- Ir3Pd in Pm-3m: PET-OMat-S (machine-learned potential) volume 14.7 Å3/atom
- rutile GeO2 in P42/mnm, (100) surface, 6.6 Å film: DFT (PBE) γ_surf 0.80 J/m^2